Calculated properties

Br1 Cr1 I2 (Amm2) by optPBE-vdW (remark: not the ground state; doubtful) -> reciprocal of the direction-averaged inverse hole effective mass 2.736 m_0
C10H6B2F4N4 (C2/m), pressure: 4 GPa by HISS (remark: doubtful) -> reciprocal of the direction-averaged inverse hole effective mass 4.321 m_0
Br1 In1 Te1 (C2/m) by TPSS -> reciprocal of the direction-averaged inverse hole effective mass 0.724 m_0
Pb1 Te2 Zn1 (R3m), under biaxial strain of +1% in the (0001) plane by optB88-vdW -> reciprocal of the direction-averaged inverse hole effective mass 0.424 m_0